First-principles data

With r2SCAN+rVV10, we obtain for bis(ethylcyclopentadienyl)ruthenium adsorbed on a full inhibitor layer of CF3COOH (bound by CF3COOH → C2O2F3* + ½ H2; 6.1 per nm²), less one molecule per cell, on bare Cu(111) (1.48 nm² cell) (remark: the adsorbed precursor is ionized, so this holds only at about one per cell) a shortest distance from the molecule's H to the surface's Cu of 2.39 Å, a height of the precursor's Ru above the undisturbed layer's top heavy atom of 2.7 Å and a net Bader charge of the adsorbed molecule of 0.43 e.